Simulation summary

Ba3Ca3As4P2 (space group P-62m) | r²SCAN+rVV10 and r²SCAN | k²_max (thickness-shear mode) 3.3 % | thin-film piezo coefficient e31f (max.) 0.37 C/m² | maximum energy harvesting figure of merit 1.4 GPa
Ba2Si5N8 (space group Pmn21) | DFT (r2SCAN) | k²_max (thickness-shear mode) 0.3 % | thin-film piezo coefficient e31f (max.) 0.24 C/m² | maximum energy harvesting figure of merit 0.5 GPa
CaNbSi2O7 (space group C2) | r²SCAN and HSE06 | k²_max (thickness-shear mode) 4.6 % | thin-film piezo coefficient e31f (max.) 0.73 C/m² | maximum energy harvesting figure of merit 4.6 GPa
ZnScGaO4 (space group R3m) | DFT (r2SCAN) | k²_max (thickness-shear mode) 1.6 % | thin-film piezo coefficient e31f (max.) 0.47 C/m² | maximum energy harvesting figure of merit 1.8 GPa
AgIn2PSe2 (space group I-4m2) | r²SCAN+rVV10 and r²SCAN | k²_max (thickness-shear mode) 2.1 % | thin-film piezo coefficient e31f (max.) 0.25 C/m² | maximum energy harvesting figure of merit 0.6 GPa
BaSr2Y6O12 (space group P-6) | DFT (r2SCAN) | k²_max (thickness-shear mode) 0.4 % | thin-film piezo coefficient e31f (max.) 0.31 C/m² | maximum energy harvesting figure of merit 0.45 GPa
GaGeMoO6 (space group P42nm) | r²SCAN+U and HSE06 | k²_max (thickness-shear mode) 0.2 % | thin-film piezo coefficient e31f (max.) 0.30 C/m² | maximum energy harvesting figure of merit 0.39 GPa
ZnBeTe2 (space group Pmn21) | r²SCAN+rVV10 and r²SCAN | k²_max (thickness-shear mode) 0.6 % | thin-film piezo coefficient e31f (max.) 0.13 C/m² | maximum energy harvesting figure of merit 0.2 GPa